According to hybrid DFT (HSE06), neutral Ga on the Sb site (GaSb) (next to 1 Ga and 3 In) in Ga2In4As3Sb3 [P1, no. 1] (36-site supercell, all Δμ = 0 relative to the elemental phases) (remark: doubtful: it includes the strain energy of another functional's geometry) has a defect formation energy of 1.63 eV.
According to DFT (LDA), a neutral In interstitial in InGaAl2P4 [I-4] (32-atom cell, from the pure elements) (remark: doubtful: it includes the strain energy of another functional's geometry) has a defect formation energy of 4.08 eV.
At the vdW-DF2 level, a neutral Sr vacancy defect (VSr) in InIrSr2O6 [C2/m, no. 12] (30-site supercell, all Δμ = 0 relative to the elemental phases) (remark: doubtful: it includes the strain energy of another functional's geometry) shows a defect formation energy of 7.01 eV.
At the hybrid DFT (HSE06) level, a neutral native Te interstitial (Te_{i}) in ordered PdTe1.5Se0.5 [P21, no. 4] (24-site supercell, all Δμ = 0 relative to the elemental phases) (remark: doubtful: it includes the strain energy of another functional's geometry) shows a defect formation energy of 2.02 eV.
At the PBEsol+D3 level, a neutral O vacancy (next to 1 Cd, 1 Mg and 2 Sn) in Mg3CdSn2O8 [Imm2] (28-atom cell, from the pure elements) (remark: doubtful: it includes the strain energy of another functional's geometry) shows a defect formation energy of 3.91 eV.
At the PET-OMat-S (machine-learned potential) level, a neutral Rb vacancy defect (VRb) (16-fold site) in Hg19Rb5 [I4/m, no. 87] (24-atom cell, Rb-rich growth conditions) shows a defect formation energy of 1.09 eV.
According to PET-OMAD-S (machine-learned potential), a neutral Ga vacancy defect (VGa) (4-fold site) in Ga7Pt2Sc [I4/mmm, no. 139] (30-site supercell, all Δμ = 0 relative to the elemental phases) has a defect formation energy of 1.07 eV.
According to DFT (r2SCAN), a neutral Co vacancy defect (VCo) in CoFe6Ge [R-3m, no. 166] (32-site supercell, all Δμ = 0 relative to the elemental phases) has a defect formation energy of 2.54 eV.
At the optB88-vdW level, neutral Fe on the Co site (FeCo) in CoFeLaB2 [I-4m2, no. 119] (25-site supercell, all Δμ = 0 relative to the elemental phases) (remark: doubtful: it includes the strain energy of another functional's geometry) shows a defect formation energy of 0.47 eV.
According to DFT-PBEsol, a neutral O vacancy defect (VO) (next to 1 Bi) in BiGd6O12 [R-3, no. 148] (38-site supercell, all Δμ = 0 relative to the elemental phases) has a defect formation energy of 1.21 eV.
At the MACE-MPA-0 (machine-learned potential) level, a neutral B vacancy defect (VB) (site 2 of 4) in GaB4P4Sb [Imm2, no. 44] (50-site supercell, all Δμ = 0 relative to the elemental phases) shows a defect formation energy of 0.41 eV.
At the DFT (r2SCAN) level, a neutral In-on-Ag antisite (5-fold site) in La2Ag3Zn4In [P-4m2] (30-atom cell, from the pure elements) shows a defect formation energy of -0.49 eV.
At the r2SCAN+D3(BJ) level, the neutral O interstitial (O_{i}) in MgCa5S6 [C2/m, no. 12] (36-site supercell, all Δμ = 0 relative to the elemental phases) (remark: doubtful: it includes the strain energy of another functional's geometry) shows a defect formation energy of -0.91 eV.
According to GAM, a neutral Zr vacancy defect (VZr) in ZrMnCuS4 [Imma, no. 74] (28-site supercell, all Δμ = 0 relative to the elemental phases) (remark: doubtful: it includes the strain energy of another functional's geometry) has a defect formation energy of 5.93 eV.
According to rev-vdW-DF2, a neutral Sn vacancy defect (VSn) in a sheet of SnTeS4 (36-site supercell, all Δμ = 0 relative to the elemental phases) (remark: doubtful: it includes the strain energy of another functional's geometry) has a defect formation energy of 4.97 eV.
At the SG4 level, a neutral Sb vacancy defect (VSb) (site 1 of 6) in ordered In0.375Ga0.625Sb [Pmm2, no. 25] (32-site supercell, all Δμ = 0 relative to the elemental phases) (remark: doubtful) shows a defect formation energy of 2.50 eV.
According to vdW-DF-C09, a neutral Te vacancy (next to 1 Cd and 3 Mg) in Mg2Cd3Se3Te2 [Cm] (30-atom cell, from the pure elements) (remark: doubtful: it includes the strain energy of another functional's geometry) has a defect formation energy of 2.69 eV.
At the PET-MAD-S 1.6 (machine-learned potential) level, a neutral C vacancy defect (VC) (next to 4 Si) in MoSi2C3 [P63mc, no. 186] (48-site supercell, all Δμ = 0 relative to the elemental phases) shows a defect formation energy of 2.98 eV.
According to rVV10, a neutral Te vacancy defect (VTe) (site 1 of 3) in ordered GaTe0.375Se0.5S0.125 [Pm, no. 6] (32-site supercell, all Δμ = 0 relative to the elemental phases) has a defect formation energy of 2.06 eV.
According to DFT-PBEsol, the neutral N interstitial (N_{i}) in InCa5Si2 [Fmmm, no. 69] (32-site supercell, all Δμ = 0 relative to the elemental phases) has a defect formation energy of -1.24 eV.
According to DFT (r2SCAN), a neutral Pt vacancy in Sc3PtC [Imma] (30-atom cell, from the pure elements) has a defect formation energy of 3.23 eV.
According to r2SCAN+SOC, neutral Ga on the Zr site (GaZr) (site 1 of 2) in GaAuZr4N2 [P-6m2, no. 187] (32-site supercell, all Δμ = 0 relative to the elemental phases) (remark: doubtful: it includes the strain energy of another functional's geometry) has a defect formation energy of 3.09 eV.
At the DFT (r2SCAN) level, the neutral H interstitial (H_{i}) in RuNb3 [Fm-3m, no. 225] (32-site supercell, all Δμ = 0 relative to the elemental phases) shows a defect formation energy of 0.11 eV.
According to r2SCAN+rVV10, the neutral H interstitial (H_{i}) in Ni8Ge [I4/mmm, no. 139] (27-atom cell, Ge-rich growth conditions) (remark: doubtful: it includes the strain energy of another functional's geometry) has a defect formation energy of -0.01 eV.
According to DFT-PBEsol, a neutral Pd vacancy (6-fold site) in Pd5Se8 [I-4m2] (26-atom cell, Pd-rich) (remark: doubtful: it relaxed to a cell whose proportions differ from the given one's by over 8%) has a defect formation energy of 1.91 eV.
According to hybrid DFT (HSE06), a neutral O vacancy (site 2 of 2) in Mg2ScTaO6 [R3] (40-atom cell, from the pure elements) has a defect formation energy of 6.67 eV.
According to r2SCAN+SOC, a neutral N vacancy (site 2 of 2) in Hf5TiC2N4 [P-3m1] (36-atom cell, from the pure elements) (remark: doubtful: it includes the strain energy of another functional's geometry) has a defect formation energy of 3.48 eV.
According to DFT (r2SCAN), a neutral Sc vacancy defect (VSc) (next to 8 Pd and 6 Sc) in ZnPd3Sc4 [P4/mmm, no. 123] (32-site supercell, all Δμ = 0 relative to the elemental phases) has a defect formation energy of 2.35 eV.
According to PET-OMat-S (machine-learned potential), a neutral Mo vacancy in Nb3Mo [P4/mmm] (32-atom cell, Mo-rich) has a defect formation energy of 2.91 eV.
According to OFR2, a neutral Te vacancy (7-fold site) in Na2PtTe2 [Cmc21] (30-atom cell, from the pure elements) (remark: doubtful: it includes the strain energy of another functional's geometry) has a defect formation energy of 2.60 eV.
At the DFT-PBEsol level, a neutral Ge vacancy defect (VGe) (next to 3 Si and 1 Sn) in GeSiCSn [Pm, no. 6] (32-site supercell, all Δμ = 0 relative to the elemental phases) shows a defect formation energy of 1.34 eV.
According to optPBE-vdW, a neutral O interstitial in Zr5Cu3 [P4/mmm] (32-atom cell, Zr-rich) (remark: doubtful: it includes the strain energy of another functional's geometry) has a defect formation energy of -4.42 eV.